Relaxed structures from a DFT study of O on Sb's site at the Al core of the 30° Shockley partial in AlSb (F-43m)

They can include metastable forms and reference structures, such as a clean host or a free molecule. Learned potentials proposed many of the starting structures, and made any amorphous part.

The defect in the dipole's cell (Al288OSb287, charge +1), relaxed in r2SCAN:
576
Lattice="23.3494 -21.4254 1.0394 22.1577 21.4254 -0.9375 0 0 17.4789" pbc="T T T"
Sb 13.613 10.251 -0.43
Sb 21.239 10.23 -0.252
Al 16.147 11.138 -0.321
Al 31.292 11.137 -0.312
Sb 16.184 13.815 -0.266
Sb 18.731 6.681 -0.212
Al 28.83 7.551 -0.212
Sb 28.79 10.223 -0.213
Al 18.718 14.702 -0.209
Al 26.277 14.69 -0.173
Sb 23.87 3.107 -0.055
Al 18.799 4.008 -0.133
Al 26.387 3.991 -0.091
Sb 26.316 6.663 -0.139
Al 21.257 7.558 -0.139
Al 23.759 11.126 -0.149
Sb 23.759 13.797 -0.147
Sb 18.796 17.372 -0.091
Sb 26.301 17.363 -0.097
Al 16.572 0.455 0.05
Al 21.334 18.28 -0.047
Sb 14.118 -0.49 0.137
Al 23.997 0.436 0.06
Al 14.14 -3.172 0.3
Al 29.266 -3.113 0.257
Sb 34.467 -3.906 0.401
Al 11.682 -6.871 0.503
Al 34.448 -6.609 0.495
Sb 11.71 -4.241 0.508
Sb 9.132 -7.633 0.648
Al 6.646 -3.15 0.772
Al 37.03 -3.063 0.885
Sb 6.701 -0.457 0.932
Al 4.252 0.485 1.043
Sb 44.906 -0.468 1.161
Al 42.403 0.434 1.213
Sb 4.613 3.142 1.319
Sb 37.195 -0.405 1.355
Al 7.182 4.011 1.395
Sb 7.244 6.692 1.493
Al 37.583 4.075 1.614
Sb 37.622 6.738 1.659
Al 9.797 7.548 1.696
Al 12.331 11.18 1.722
Sb 12.441 3.073 1.825
Sb 35.075 3.259 1.815
Al 32.582 7.62 1.823
Sb 14.908 6.681 1.861
Al 17.439 7.567 1.946
Sb 17.415 10.245 1.881
Sb 32.537 10.28 1.865
Al 19.934 11.149 1.889
Sb 10.438 -0.672 1.997
Al 14.968 4.003 1.952
Al 30.154 4.007 2.026
Sb 30.088 6.685 1.971
Al 25.049 7.555 2.041
Sb 25.004 10.227 2.042
Al 27.524 11.111 1.978
Sb 19.977 13.817 1.983
Sb 27.518 13.782 1.994
Al 22.508 14.703 2.037
Sb 32.741 -0.451 2.123
Sb 20.075 3.12 2.077
Sb 27.646 3.114 2.102
Al 22.594 4.009 2.116
Sb 22.523 6.683 2.067
Sb 22.563 17.373 2.136
Al 25.088 18.281 2.115
Al 27.808 0.441 2.199
Sb 17.729 -0.448 2.296
Sb 25.287 -0.426 2.256
Al 12.822 0.446 2.254
Al 20.235 0.45 2.251
Sb 20.404 -18.309 2.389
Al 22.923 -17.397 2.355
Sb 22.996 -14.719 2.439
Al 25.524 -13.825 2.449
Sb 22.923 -4.004 2.382
Al 17.873 -3.122 2.407
Al 25.44 -3.105 2.397
Al 17.975 -13.807 2.507
Sb 17.973 -11.135 2.534
Sb 25.554 -11.146 2.478
Al 28.089 -10.258 2.521
Al 20.491 -10.247 2.484
Sb 20.467 -7.571 2.468
Sb 28.073 -7.578 2.496
Al 22.987 -6.681 2.451
Sb 15.372 -4.033 2.502
Sb 30.565 -4.009 2.478
Al 33.093 -3.076 2.522
Al 15.413 -6.709 2.554
Al 30.607 -6.687 2.571
Al 10.399 -3.286 2.62
Al 35.057 0.719 2.617
Sb 33.161 -11.179 2.673
Al 12.914 -10.292 2.691
Sb 12.911 -7.629 2.717
Sb 35.709 -7.551 2.716
Al 7.871 -6.758 2.846
Al 38.251 -6.688 2.939
Sb 7.884 -4.095 2.906
Sb 38.322 -4.016 3.049
Al 8.166 0.456 3.002
Al 40.882 -3.141 3.138
Sb 3.085 -0.464 3.237
Al 0.591 0.45 3.301
Sb 41.155 -0.477 3.386
Al 38.655 0.397 3.494
Sb 8.508 3.082 3.566
Sb 38.805 3.097 3.75
Al 11.086 3.912 3.946
Sb 11.084 6.616 3.916
Al 36.369 7.607 3.867
Sb 13.581 10.246 3.939
Al 33.872 4.178 4.013
Sb 33.829 6.817 4.009
Al 13.62 7.551 4.026
Al 16.096 11.16 4.015
Sb 21.243 10.227 4.075
Al 31.253 11.134 4.072
Sb 16.152 13.833 4.104
Al 18.682 14.723 4.143
Sb 16.255 3.119 4.181
Sb 31.428 3.106 4.189
Al 18.788 4.005 4.239
Sb 18.717 6.682 4.153
Sb 26.31 6.681 4.226
Al 21.241 7.551 4.248
Al 28.822 7.576 4.16
Sb 28.714 10.245 4.197
Al 23.763 11.137 4.235
Sb 23.764 13.804 4.214
Al 26.288 14.696 4.192
Al 31.521 0.41 4.335
Al 26.377 4.008 4.28
Sb 18.769 17.387 4.297
Sb 26.34 17.372 4.271
Al 21.317 18.263 4.34
Sb 29.02 -0.458 4.423
Sb 21.532 -0.43 4.431
Al 16.407 0.454 4.448
Al 24.023 0.497 4.435
Sb 23.843 3.191 4.351
Sb 24.167 -18.297 4.536
Al 19.15 -17.408 4.593
Al 26.704 -17.39 4.552
Sb 26.785 -14.712 4.639
Al 21.735 -13.826 4.633
Sb 24.257 -7.577 4.642
Sb 19.149 -4.007 4.59
Sb 26.727 -4.015 4.594
Al 21.658 -3.108 4.558
Al 29.255 -3.121 4.631
Sb 13.879 -0.468 4.564
Sb 19.218 -14.726 4.673
Al 29.324 -13.825 4.708
Sb 21.751 -11.146 4.665
Sb 29.364 -11.14 4.725
Al 16.717 -10.254 4.733
Al 24.277 -10.255 4.66
Sb 16.695 -7.582 4.722
Al 19.207 -6.684 4.655
Al 26.786 -6.692 4.669
Al 14.093 -3.14 4.676
Sb 14.21 -11.162 4.833
Al 31.904 -10.249 4.841
Sb 31.916 -7.555 4.782
Sb 34.483 -3.905 4.772
Al 11.612 -6.701 4.884
Al 34.448 -6.609 4.872
Sb 11.583 -4.002 4.895
Sb 9.11 -7.624 5.024
Al 6.71 -3.161 5.138
Al 37.064 -3.097 5.244
Sb 6.979 -0.479 5.242
Al 35.118 0.717 5.232
Al 4.449 0.446 5.379
Sb 44.826 -0.479 5.563
Al 42.327 0.435 5.636
Sb 37.435 -0.475 5.709
Sb 4.641 3.12 5.68
Al 7.199 3.997 5.747
Al 19.657 11.345 5.82
Sb 7.254 6.682 5.851
Al 37.61 4.077 5.957
Sb 37.632 6.739 6.03
Sb 35.12 3.231 6.14
Al 9.8 7.549 6.061
Al 12.353 11.18 6.12
Sb 12.416 3.057 6.224
Sb 14.924 6.679 6.249
Al 32.578 7.627 6.22
Sb 17.328 10.233 6.244
Sb 32.551 10.285 6.225
Al 14.964 3.995 6.341
Sb 30.085 6.683 6.327
Al 17.475 7.554 6.338
Sb 20.088 3.162 6.449
Al 30.15 4.007 6.355
Al 25.033 7.568 6.4
Al 27.389 11.099 6.405
Sb 27.476 13.761 6.379
Sb 19.972 13.874 6.368
Al 22.541 14.664 6.425
Sb 32.963 -0.39 6.476
Sb 27.644 3.112 6.46
Al 22.567 4.136 6.536
Sb 24.8 10.221 6.529
Sb 22.571 17.343 6.507
Al 25.092 18.268 6.477
Sb 17.767 -0.43 6.6
Sb 25.265 -0.444 6.625
Al 27.77 0.438 6.594
Al 20.264 0.48 6.591
Sb 22.463 6.876 6.55
Al 22.91 -17.396 6.732
Sb 20.387 -18.309 6.767
Sb 22.989 -14.718 6.812
Al 25.516 -13.817 6.822
Sb 20.467 -7.572 6.843
Al 22.987 -6.685 6.822
Sb 15.382 -4.027 6.841
Sb 22.922 -4.009 6.754
Sb 30.588 -3.987 6.843
Al 17.881 -3.109 6.762
Al 25.441 -3.12 6.759
Al 12.673 0.436 6.807
Al 17.982 -13.806 6.874
Sb 17.977 -11.134 6.909
Sb 25.549 -11.139 6.85
Al 20.494 -10.247 6.856
Al 28.083 -10.249 6.899
Sb 28.08 -7.568 6.868
Al 15.424 -6.704 6.907
Al 30.616 -6.67 6.942
Al 33.12 -3.04 6.882
Al 12.926 -10.292 7.014
Sb 12.921 -7.629 7.008
Sb 33.177 -11.179 7.051
Sb 35.708 -7.551 7.098
Al 7.842 -6.782 7.233
Al 10.365 -3.286 7.199
Al 38.249 -6.691 7.341
Sb 7.85 -4.121 7.316
Sb 38.303 -4.015 7.456
Sb 3.129 -0.472 7.534
Al 40.866 -3.153 7.55
Al 0.632 0.448 7.617
Al 8.002 0.472 7.563
Sb 10.376 -0.666 7.807
Sb 41.062 -0.475 7.819
Al 38.556 0.466 7.961
Sb 8.466 3.104 7.957
Sb 38.791 3.141 8.136
Al 36.364 7.614 8.232
Al 11.06 3.927 8.326
Sb 11.075 6.628 8.285
Sb 13.638 10.251 8.33
Al 33.87 4.055 8.354
Sb 33.854 6.727 8.364
Al 13.614 7.558 8.4
Al 31.274 11.14 8.414
Sb 31.392 3.135 8.546
Sb 18.893 6.892 8.548
Al 28.82 7.546 8.522
Sb 28.762 10.219 8.509
Al 16.18 11.144 8.486
Sb 16.177 13.815 8.485
Al 31.607 0.472 8.62
Sb 16.349 3.203 8.552
Al 26.391 4.005 8.642
Al 18.886 4.152 8.61
Sb 26.301 6.676 8.588
Sb 23.622 13.577 8.616
Al 26.173 14.568 8.571
Al 18.715 14.664 8.605
Sb 26.25 17.275 8.645
Sb 23.868 3.139 8.667
Sb 18.801 17.343 8.672
Al 21.334 18.267 8.705
Sb 21.489 -0.438 8.804
Sb 29.098 -0.448 8.754
Al 16.604 0.52 8.79
Al 23.995 0.456 8.789
Al 21.379 8.114 8.782
Al 23.287 10.824 8.783
Sb 24.179 -18.3 8.896
Al 26.715 -17.393 8.908
Al 21.645 -3.114 8.925
Sb 14.145 -0.447 8.876
Al 19.15 -17.401 8.974
Sb 19.216 -14.721 9.047
Sb 26.788 -14.715 8.999
Al 21.734 -13.824 9.007
Sb 21.754 -11.145 9.036
Al 24.278 -10.252 9.033
Sb 24.263 -7.574 9.011
Al 19.193 -6.684 9.024
Al 26.791 -6.685 9.038
Sb 19.131 -4.006 8.958
Sb 26.737 -4.007 8.959
Al 14.153 -3.141 9.037
Al 29.268 -3.115 8.993
Al 29.33 -13.835 9.07
Sb 29.364 -11.148 9.092
Al 16.703 -10.254 9.101
Sb 16.678 -7.579 9.093
Sb 34.462 -3.906 9.148
O 21.578 10 9.143
Sb 14.184 -11.139 9.2
Al 31.904 -10.254 9.21
Sb 31.91 -7.559 9.154
Al 11.684 -6.861 9.241
Al 34.44 -6.608 9.25
Sb 11.722 -4.228 9.246
Sb 9.13 -7.631 9.385
Al 6.603 -3.198 9.513
Al 37.021 -3.063 9.64
Sb 6.69 -0.493 9.669
Al 4.253 0.478 9.785
Sb 44.902 -0.478 9.904
Al 42.403 0.435 9.97
Sb 37.191 -0.406 10.102
Sb 4.614 3.135 10.059
Al 7.181 4.011 10.134
Sb 7.245 6.692 10.232
Al 37.582 4.075 10.357
Sb 37.621 6.738 10.399
Al 9.797 7.551 10.436
Al 20.392 10.83 10.42
Al 12.359 11.175 10.485
Sb 12.456 3.083 10.562
Sb 35.073 3.26 10.556
Sb 14.932 6.693 10.602
Al 32.586 7.617 10.553
Sb 17.668 10.239 10.554
Sb 32.55 10.278 10.575
Sb 10.442 -0.667 10.73
Al 14.985 4.018 10.694
Sb 30.094 6.677 10.696
Al 17.465 7.58 10.69
Al 27.493 11.11 10.684
Sb 20.067 13.583 10.655
Sb 27.498 13.773 10.732
Sb 20.082 3.148 10.814
Sb 27.654 3.109 10.827
Al 22.59 4.042 10.821
Al 30.161 4.001 10.757
Sb 22.539 6.739 10.792
Al 25.08 7.534 10.811
Sb 24.965 10.195 10.776
Al 22.502 14.677 10.778
Sb 32.739 -0.45 10.863
Al 27.813 0.436 10.93
Sb 22.562 17.35 10.877
Al 25.083 18.259 10.853
Sb 17.736 -0.431 11.032
Sb 25.297 -0.444 10.967
Al 12.826 0.456 10.993
Al 20.241 0.468 10.984
Sb 20.404 -18.309 11.133
Al 22.924 -17.399 11.097
Sb 22.926 -4.008 11.116
Al 17.878 -3.11 11.142
Al 25.445 -3.118 11.123
Sb 22.994 -14.721 11.18
Al 17.974 -13.808 11.245
Al 25.521 -13.825 11.19
Sb 25.547 -11.146 11.22
Al 20.491 -10.248 11.222
Sb 20.468 -7.573 11.205
Sb 28.069 -7.579 11.238
Al 22.988 -6.684 11.187
Sb 15.377 -4.022 11.236
Sb 30.561 -4.008 11.219
Sb 17.973 -11.136 11.273
Al 28.08 -10.258 11.266
Al 15.417 -6.701 11.288
Al 30.602 -6.685 11.314
Al 33.087 -3.073 11.265
Sb 33.18 -11.177 11.42
Al 12.924 -10.29 11.416
Al 10.395 -3.283 11.353
Al 35.054 0.72 11.361
Sb 12.916 -7.625 11.451
Sb 35.716 -7.554 11.462
Al 7.858 -6.762 11.578
Sb 7.879 -4.1 11.643
Al 38.261 -6.697 11.701
Al 8.161 0.447 11.733
Sb 38.325 -4.022 11.795
Al 40.892 -3.16 11.898
Sb 3.084 -0.481 11.972
Al 0.594 0.445 12.038
Sb 41.152 -0.49 12.133
Al 38.655 0.394 12.238
Sb 8.509 3.078 12.298
Sb 38.805 3.095 12.491
Sb 11.091 6.622 12.648
Al 36.367 7.607 12.605
Al 11.088 3.916 12.678
Sb 33.827 6.818 12.746
Sb 13.705 10.257 12.653
Al 16.284 11.132 12.742
Al 33.87 4.179 12.753
Al 13.628 7.564 12.759
Al 31.284 11.135 12.777
Sb 16.203 13.805 12.832
Sb 16.261 3.118 12.922
Sb 31.426 3.107 12.929
Sb 18.741 6.681 12.898
Al 28.844 7.564 12.892
Sb 21.284 10.199 12.877
Sb 28.762 10.235 12.868
Al 18.768 14.587 12.859
Al 26.284 14.689 12.94
Sb 23.867 3.138 13.021
Al 18.795 4.009 12.986
Al 26.392 3.984 13.014
Sb 26.342 6.654 12.98
Al 21.284 7.536 13.001
Al 23.79 11.107 12.99
Sb 23.768 13.786 12.958
Sb 18.8 17.292 13.004
Sb 26.343 17.368 13.01
Al 31.517 0.412 13.075
Al 24.034 0.459 13.14
Al 21.31 18.262 13.069
Sb 29.016 -0.458 13.161
Sb 21.534 -0.441 13.158
Al 16.409 0.453 13.187
Sb 24.17 -18.301 13.275
Al 19.148 -17.404 13.334
Al 26.706 -17.389 13.29
Sb 19.147 -4.013 13.323
Sb 26.724 -4.015 13.332
Al 21.657 -3.116 13.291
Sb 13.88 -0.467 13.302
Sb 19.215 -14.723 13.413
Sb 26.785 -14.711 13.378
Al 21.733 -13.825 13.373
Al 29.324 -13.822 13.445
Sb 21.747 -11.146 13.405
Al 24.272 -10.254 13.401
Sb 24.254 -7.577 13.382
Al 19.205 -6.688 13.391
Al 26.782 -6.691 13.409
Al 14.095 -3.139 13.411
Al 29.252 -3.12 13.37
Sb 29.365 -11.137 13.464
Al 16.713 -10.254 13.469
Sb 16.693 -7.583 13.457
Sb 31.917 -7.553 13.521
Sb 34.48 -3.903 13.511
Sb 14.205 -11.161 13.569
Al 31.907 -10.248 13.576
Al 11.615 -6.698 13.615
Al 34.45 -6.607 13.611
Sb 11.584 -3.999 13.627
Sb 9.115 -7.622 13.75
Al 6.71 -3.16 13.876
Al 37.063 -3.097 13.983
Sb 6.98 -0.477 13.979
Al 35.112 0.721 13.977
Al 4.45 0.448 14.11
Sb 44.822 -0.479 14.295
Sb 37.428 -0.475 14.449
Al 42.329 0.444 14.367
Sb 4.645 3.122 14.415
Al 7.202 4.002 14.478
Sb 7.259 6.687 14.585
Al 37.608 4.077 14.698
Sb 37.628 6.74 14.77
Al 9.806 7.554 14.792
Al 12.395 11.178 14.814
Sb 35.116 3.236 14.882
Sb 12.402 3.049 14.957
Sb 14.907 6.665 14.976
Al 32.582 7.629 14.961
Sb 17.441 10.231 14.996
Sb 32.546 10.287 14.959
Al 19.962 11.123 15.031
Al 14.947 3.981 15.072
Al 30.148 4.006 15.096
Sb 30.092 6.682 15.072
Al 17.447 7.552 15.06
Al 27.541 11.108 15.089
Sb 19.997 13.789 15.095
Sb 27.516 13.776 15.112
Al 22.522 14.692 15.145
Sb 32.957 -0.387 15.218
Sb 20.084 3.115 15.184
Sb 27.645 3.102 15.205
Al 22.608 3.985 15.22
Sb 22.546 6.653 15.185
Al 25.063 7.544 15.154
Sb 25.033 10.215 15.164
Sb 22.574 17.366 15.233
Al 25.096 18.285 15.208
Sb 17.759 -0.456 15.336
Al 20.258 0.445 15.322
Al 27.767 0.431 15.336
Sb 25.261 -0.448 15.36
Sb 20.389 -18.302 15.505
Al 22.912 -17.393 15.468
Sb 22.919 -4.011 15.493
Al 17.875 -3.128 15.498
Al 25.438 -3.12 15.498
Al 12.667 0.429 15.545
Sb 22.99 -14.715 15.55
Al 17.978 -13.804 15.613
Al 25.517 -13.815 15.561
Sb 17.97 -11.132 15.649
Sb 25.549 -11.136 15.589
Al 20.489 -10.248 15.597
Al 28.082 -10.245 15.637
Sb 20.463 -7.573 15.582
Sb 28.077 -7.563 15.609
Al 15.419 -6.714 15.643
Al 22.983 -6.686 15.562
Sb 15.374 -4.039 15.578
Sb 30.585 -3.983 15.584
Al 33.117 -3.037 15.621
Sb 12.915 -7.633 15.743
Al 30.615 -6.666 15.679
Sb 33.206 -11.175 15.768
Al 12.921 -10.295 15.751
Sb 35.727 -7.551 15.823
Al 10.374 -3.281 15.933
Al 7.867 -6.768 15.965
Al 38.277 -6.702 16.059
Sb 7.864 -4.108 16.053
Sb 38.316 -4.023 16.18
Al 40.884 -3.171 16.242
Sb 3.13 -0.457 16.266
Al 0.63 0.452 16.349
Al 8.005 0.485 16.296
Sb 10.372 -0.663 16.55
Sb 41.066 -0.487 16.537
Al 38.563 0.463 16.693
Sb 8.465 3.114 16.692
Sb 38.794 3.139 16.874
Sb 11.07 6.627 17.022
Al 36.361 7.616 16.974
Al 11.057 3.927 17.062
Al 33.865 4.059 17.097
Sb 33.85 6.732 17.109
Al 13.607 7.557 17.126
Sb 16.276 3.113 17.286
Sb 31.387 3.139 17.292
Al 31.602 0.475 17.363
Sb 21.485 -0.45 17.546
Sb 29.092 -0.446 17.501
Sb 24.18 -18.296 17.633
Al 26.717 -17.391 17.644
Al 19.15 -17.396 17.711
Sb 26.792 -14.713 17.736
Al 21.734 -13.821 17.745
Sb 19.127 -4.014 17.699
Sb 26.731 -3.996 17.706
Al 21.64 -3.122 17.666
Sb 19.215 -14.717 17.785
Al 29.335 -13.834 17.805
Sb 21.754 -11.143 17.776
Sb 29.375 -11.147 17.822
Al 16.694 -10.257 17.843
Al 24.278 -10.249 17.773
Sb 16.671 -7.583 17.833
Sb 24.262 -7.571 17.752
Al 19.188 -6.689 17.765
Al 26.788 -6.676 17.78
Sb 14.171 -11.138 17.945
Al 31.917 -10.253 17.928
Sb 31.916 -7.557 17.886
